Computed values

formula & method & remark & formation energy (against CH4(g), H2O(g) and H2(g)) [eV] \\
\hline
CH2OH/TiSi2(021) adsorption system (C49 phase, Si outermost layer, axes ordered a < c < b) & rev-vdW-DF2 & this method missed its lab check & 0.47 \\